{"formula": "TiTe2", "sg": "P63mc", "xc": "LDA", "density of electronic states g(E) within roughly 0.2 eV on either side of the Fermi level [states/eV per atom]": 0.534}
{"formula": "NaNdO2", "sg": "R-3m", "case": "at 6 GPa", "xc": "GGA-PBEsol", "density of electronic states g(E) within roughly 0.2 eV on either side of the Fermi level [states/eV per atom]": 1.059, "average electron speed at the Fermi level [10⁵ m/s]": 0.716, "spin polarization near the Fermi level [%]": 100, "largest local spin magnetic moment μ_spin [μ_B]": 2.832}